1. trirutile Fe2TeO6: HSE06 calculated band gap 3.3 eV
2. LiYAlPN4 (I-4): a calculation of Ce³⁺'s light (r2SCAN+U ΔSCF and a learned potential's force constants) width of each of Ce³⁺'s two emission bands at 300 K 186 meV
3. Ga3O4 (P63mc): r²SCAN net magnetic moment 0.0 μB/atom
4. In2CdSiP4 (I-42m, No. 121): HSE06 calculated least direct gap 2.07 eV, density 4.38 g/cm³
5. Bi2SrSe4 (Imma, No. 74): r2SCAN+rVV10 shear modulus 24 GPa, Young's modulus 61 GPa
6. Al2NiSc (Cmcm, No. 63), (021) face, spin-paired calculation: r²SCAN surface energy 1.8 J/m2
7. AlFeMn2 (Imm2, No. 44), (112) face: r²SCAN adsorption energy of whole NH3 in r2SCAN -0.72 eV
8. Rb31GaB2F8Br24Cl6 (R3m, No. 160): r2SCAN+rVV10 hole self-trapping energy 1.76 eV, depth of the self-trapped hole's level 3.27 eV
9. Nb2Ti2N3 (Pmma, No. 51), (001) face: r²SCAN surface energy 1.8 J/m2
10. TiLaO2N (P212121, No. 19): HSE06+D3 calculated least direct gap 2.67 eV, calculated band gap with spin-orbit coupling 2.64 eV, density 6.52 g/cm³, energy above competing phases -9 meV/atom
11. Al2Ca3As4 (C2/c, No. 15): r2SCAN+rVV10 shear modulus 35 GPa, Young's modulus 88 GPa
12. FeTa4Si (P4/mcc, No. 124), (211) face: r²SCAN (remark: on (211), next to Ta) barrier to splitting gaseous CH4 in r2SCAN 0.20 eV, barrier to splitting adsorbed CH4 in r2SCAN 0.56 eV, transition-state energy for splitting CH4 in r2SCAN 0.20 eV, energy of CH4's fragments side by side in r2SCAN -0.89 eV
13. PbBiVO5 (C2/m): r²SCAN density 7.45 g/cm³, energy above competing phases 9 meV/atom, cohesive energy 4.91 eV/atom
14. FeCoMgO4 (Imma, No. 74): r²SCAN largest atomic moment 3.61 μB, magnetisation 0.00 T, lead of parallel spins over the best other order -36 meV per magnetic atom
15. In3Ni8MgN2 (P2/m, No. 10): revTPSS formation energy -0.1 eV/atom
16. Sm2RuGe (Amm2): r²SCAN volume 23 Å³/atom
17. NbAlBa2O6 (P63/mmc, No. 194): r²SCAN volume 13 Å³/atom
18. ordered Rb0.5K0.5Se (P-62m, No. 189): r2SCAN+rVV10 density 3.25 g/cm³, energy above competing phases 5 meV/atom, cohesive energy 2.89 eV/atom
19. Ti29N35 (I4/m, No. 87): r²SCAN density 4.85 g/cm³, energy above competing phases 28 meV/atom, cohesive energy 6.52 eV/atom, states at Fermi level 0.30 per eV per atom
20. SnNi2Sc5 (I4/mcm, No. 140), H_{i} center: r²SCAN binding energy of one added H atom 1.20 eV, volume that one added H atom takes up 0.0 Å³, change of the cell's net moment with one H atom added -2.5 μB
21. VGaF5 (C2/c, No. 15), (001) face: r2SCAN+U surface energy 0.6 J/m2
22. Hf6U3P10 (P1, No. 1): r²SCAN formation energy -1.3 eV/atom
23. B29C14N29 (Cm): r2SCAN+rVV10 density 2.32 g/cm³, energy above competing phases 32 meV/atom, cohesive energy 7.07 eV/atom
24. Ir4BeB3 (I4/mcm), (112) surface: GGA-PBEsol surface energy 1.9 J/m2
25. GaSbO4 (I41md, No. 109), (100) face: HSE06, as a correction to r2SCAN+rVV10 ionisation energy by HSE06 9.11 eV, electron affinity by HSE06 at the most stable face 6.27 eV
26. NbCu5Sm2Ba4O14 (P4/mbm, No. 127), (100) face: r²SCAN surface energy 1.1 J/m2
27. Bi3SrBa6KTe3 (R3, No. 146), (10-10) face: r2SCAN+rVV10 (remark: perhaps lowered by a distortion) surface energy 0.6 J/m2
28. Na2Mg3W5N10 (R3m): r²SCAN density 9.57 g/cm³, energy above competing phases -2 meV/atom, cohesive energy 5.63 eV/atom, states at Fermi level 0.15 per eV per atom
29. Nb2GeB2 (Pmmn): r²SCAN net magnetic moment 0.0 μB/atom
30. AlRuReSi2 (I4mm, No. 107), temperature: 1200: PET-MAD, by classical dynamics at 300 K linear thermal expansion at 300 K in dynamics under a universal potential 8.4 10⁻⁶/K
31. Nb4In4Ba7KO24 (P-43m, No. 215), neutral V_{O} center, under oxygen-rich conditions: r²SCAN formation energy 0.0 eV
32. 4Ha-TaSe2, (0001) face: r2SCAN+rVV10 surface energy 0.2 J/m2